- Co₅Fe₇Pt₂ in P4/mmm: DFT (PBEsol) mean atomic volume 11.7 Å³ per atom